With r²SCAN, we obtain for Ni7Fe [Fm-3m] a site moments (Fe) of 3.13 μB.
With r2SCAN+U, we obtain for UAg3Cl2F6 [C2/m] a site moments (U) of 0.88 μB.